compound, symmetry, case, theory, remark, surface energy per unit area [J m-2]
WCrSi4, "Cmmm, no. 65", "(100) face, 4.4 Å slab", LDA, doubtful, 2.35